{"formula": "tetragonal Co-Pt compound CoPt4", "sg": "I4/m", "xc": "MEAM (force field)", "bulk modulus [GPa]": 264}